{"compound": "tetragonal Mg2CdSeTe2", "space_group": "I-4m2", "method": "TASK", "theoretical band gap [eV]": 3.06}
{"compound": "Ga2S2Te", "space_group": "Cc", "method": "LDA", "theoretical band gap [eV]": 1.54}